First-principles data

Mn substituting for Zn in ZnO (zinc oxide) (charge +2, spin 3/2, about Cs symmetry, nucleus: Zn with 4 O at 1.94 to 2.13 Å, 3.28 Å from the atom with the most spin, mean of 3 alike) was studied in PBEsol on HSE06 geometries, where its quadrupole coupling eQVzz/h of ⁶⁷Zn equals 26.1 MHz and its net spin on the atom (in its Voronoi cell) equals 0.006 electrons.
An indium–oxygen divacancy (V_In–V_O) in monoclinic InGaZnO₄ (IGZO) in #10 (Ga and Zn ordered in rows, charge 0, spin 1/2, on the In site with 6 O at a mean 2.19 Å and the O site with 3 In and 1 Zn at a mean 2.12 Å, about Cs symmetry, nucleus: Zn with 5 O at 1.97 to 2.20 Å, 2.02 Å from the atom with the most spin) was studied in r2SCAN on HSE06 geometries, where its quadrupole coupling eQVzz/h of ⁶⁷Zn equals -10.9 MHz and its net spin on the atom (in its Voronoi cell) equals 0.025 electrons.